{"formula": "beta-InSe", "sg": "P6₃/mmc, No. 194", "case": "Se-site vanadium, 1 in 16", "xc": "BEEF-vdW", "remark": "doubtful", "ΔE_sub [eV]": 4.00}
{"formula": "Mg15Co", "sg": "P-6m2", "case": "Li substituting for Mg (site 5 of 5), 1 in 45", "xc": "DFT-PBEsol", "ΔE_sub [eV]": -0.07}
{"formula": "Ti₃Ta₃Si₄", "sg": "C2, No. 5", "case": "Si-site Sb (site 3 of 3), 1 in 12", "xc": "DFT-r2SCAN", "ΔE_sub [eV]": 2.11}
{"formula": "TaW₄Mo", "sg": "P2₁/m, No. 11", "case": "Ta-site Sc, 1 in 4", "xc": "r2SCAN-L", "remark": "doubtful: it includes the strain energy of another functional's geometry", "ΔE_sub [eV]": 0.91}
{"formula": "ordered W₀.₇₅Mo₀.₂₅S₁.₅Se₀.₅", "sg": "Imm2, No. 44", "case": "Se-site Cl, 1 in 4", "xc": "r2SCAN+rVV10", "ΔE_sub [eV]": 0.91}
{"formula": "BaLaCuS2Se", "sg": "Cmcm", "case": "P substituting for Se, 1 in 6", "xc": "DFT-PBEsol", "remark": "doubtful", "ΔE_sub [eV]": 1.94}
{"formula": "Zr₃AlC₂ MAX phase", "case": "Al-site In, 1 in 6", "xc": "GAM", "ΔE_sub [eV]": -0.32}
{"formula": "Ti₆PdAu", "sg": "Pm-3, No. 200", "case": "Pd-site Cu, 1 in 4", "xc": "r2SCAN+SOC", "ΔE_sub [eV]": 1.17}
{"formula": "3C-SiC", "case": "Si-site Au, 1 in 27", "xc": "DFT-r2SCAN", "ΔE_sub [eV]": 6.35}
{"formula": "Sc₂Ru₃Sn", "sg": "P-3m1, No. 164", "case": "Ru-site Fe (next to 6 Sc and 2 Sn), 1 in 18", "xc": "DFT-r2SCAN", "ΔE_sub [eV]": 0.86}
{"formula": "BaSe₃", "sg": "Cmcm, No. 63", "case": "Se-site I (5-fold site), 1 in 24", "xc": "r2SCAN+D3(BJ)-ATM", "remark": "doubtful: it includes the strain energy of another functional's geometry", "ΔE_sub [eV]": -0.66}
{"formula": "ordered Sn₀.₃Ge₀.₆Si₀.₁", "sg": "Cm, No. 8", "case": "Sn-site Sb (site 1 of 3), 1 in 9", "xc": "PET-OMAD-S (machine-learned potential)", "ΔE_sub [eV]": 0.40}
{"formula": "CrWN₂", "sg": "Cm, No. 8", "case": "Cr-site In, 1 in 8", "xc": "MACE-MPA-0 (machine-learned potential)", "ΔE_sub [eV]": 2.87}
{"formula": "Al8As5Sb3", "sg": "P1", "case": "Ge substituting for Sb (site 3 of 3), 1 in 6", "xc": "r2SCAN-L", "remark": "doubtful: it includes the strain energy of another functional's geometry", "ΔE_sub [eV]": 0.88}
{"formula": "Ta₂Sn", "sg": "I4/mmm, No. 139", "case": "Ta-site Pb, 1 in 18", "xc": "DFT-HSE06", "remark": "doubtful: it includes the strain energy of another functional's geometry", "ΔE_sub [eV]": 2.80}
{"formula": "Hf₂GaC", "sg": "P6₃/mmc, No. 194", "case": "Ga-site In, 1 in 8", "xc": "N12", "remark": "doubtful: it includes the strain energy of another functional's geometry", "ΔE_sub [eV]": 0.45}
{"formula": "RuIr3", "sg": "P63/mmc", "case": "Cr substituting for Ru, 1 in 6", "xc": "r2SCAN+rVV10", "remark": "doubtful: a missing or small moment may come from starting with too little spin, or none", "ΔE_sub [eV]": -0.65}
{"formula": "MgPd₃In₃", "sg": "R-3m, No. 166", "case": "In-site Pb, 1 in 12", "xc": "DFT-HSE06", "remark": "doubtful: it includes the strain energy of another functional's geometry", "ΔE_sub [eV]": 0.78}
{"formula": "Ti₄VC₂N₃", "sg": "R3m, No. 160", "case": "N-site As (site 3 of 3), 1 in 12", "xc": "DFT-PBEsol", "ΔE_sub [eV]": 4.24}
{"formula": "In₃GaAl₂Sb₆", "sg": "Pmm2, No. 25", "case": "Sb-site P (site 3 of 4), 1 in 24", "xc": "DFT (LDA)", "remark": "doubtful: it includes the strain energy of another functional's geometry", "ΔE_sub [eV]": -0.28}
{"formula": "Mn2GeBr6", "sg": "C2/m", "case": "Cu substituting for Mn, 1 in 8", "xc": "rVV10", "remark": "doubtful: it relaxed to a cell whose proportions differ from the given one's by over 8%", "ΔE_sub [eV]": 1.45}
{"formula": "A15 Cr₃Si", "case": "Cr-site Cd, 1 in 24", "xc": "DFT-PBEsol", "ΔE_sub [eV]": 4.01}
{"formula": "Fe2CoGe", "sg": "F-43m", "case": "Ni substituting for Fe (next to 4 Co and 4 Fe), 1 in 16", "xc": "PET-OMat-S (machine-learned potential)", "ΔE_sub [eV]": 0.38}
{"formula": "Sr₅As₃H", "sg": "P6₃/mcm, No. 193", "case": "As-site P, 1 in 12", "xc": "DFT (LDA)", "remark": "doubtful: it includes the strain energy of another functional's geometry", "ΔE_sub [eV]": 0.22}